Simulation summary

Formula & System & Functional & Remark & Gain of s electrons in the atom's sphere (relative to the same atom without the defect) \\
\hline
a-InGaZnO₄ model prepared by cooling at 270 K/ps & In atom (with a share of the trapped electrons; neighbours O at 2.09, 2.10 and 2.15 Å; nearest metal In at 2.68 Å; 1.49 Å from the defect) at an O vacancy (charge 0; the missing O was bonded to 3 In and 1 Ga; nearest metals In at 1.5 Å, In at 2.1 Å, In at 2.4 Å, Ga at 2.8 Å and In at 3.7 Å) & r2SCAN & a learned potential made the glass & 0.10 \\